r2SCAN run on LaMg6Ag4 (space group P-6m2, hexagonal) finished: free-carrier plasma energy without interband screening = 4.69 eV, lowest bare plasma energy over all polarisations = 4.04 eV, lowest volume plasmon energy E_p = 9.71 eV, LSPR quality factor −ε′/ε″ (λ = 633 nm) = 1.2, solar absorptance of an opaque sample = 27 %, T_lum (film thickness 10 nm) = 38 %
r2SCAN+rVV10 shifted to the HSE06 gap run on CeAgCl5 (space group C2/c) finished: theoretical absorption edge offset above E_g = 0.11 eV, direct-transition absorption onset at α = 10 × 10⁴ cm⁻¹ = 2.39 eV, direct absorption coefficient at 589 nm = 0.00 per μm, ideal solar cell efficiency for a 0.5 μm thick absorber with direct absorption only = 17.4 %
r2SCAN run on Nb6W5Mo (space group Immm) finished: incompressibility = 241 GPa
r2SCAN run on TiCrSi4 (space group P2, monoclinic) finished: shortest Cr–Si distance = 2.44 angstrom, minimum Si–Si interatomic distance = 2.46 angstrom, shortest Ti–Si distance = 2.51 angstrom